Compound  Symmetry  System  Functional  Remark  Surface energy [J/m²]
Sn6Cu2Au3Co(100) surface  C2/m  19.4 Å thick layer  PET-OMat-S (machine-learned potential)  -  0.74
Ca2BaP2(10-11) surface  P-3m1  10.8 Å thick layer  r2SCAN+D3(BJ)-ATM+SOC  doubtful: it includes the strain energy of another functional's geometry  0.60
PdTeI  P42/mmc  (001) surface, 11.2 Å film  HSE12  doubtful: it includes the strain energy of another functional's geometry  0.08
Mo2WTa3(100) surface  Cmmm  6.9 Å thick layer  r2SCAN+SOC  -  2.91
Fe2LaPN(100) surface  Cmcm  7.5 Å thick layer  r2SCAN+rVV10  -  2.08
Bi2Sb2Te3(11-20) surface  R-3m  6.6 Å thick layer  PBEsol+D3(BJ)  doubtful: it includes the strain energy of another functional's geometry  0.68
Cu2Ag3Co(110) surface  C2/m  10.3 Å thick layer  vdW-DF-C09  doubtful: it includes the strain energy of another functional's geometry  1.82
Ir2ZrSi(001) surface  Cmcm  13.8 Å thick layer  r2SCAN  -  2.88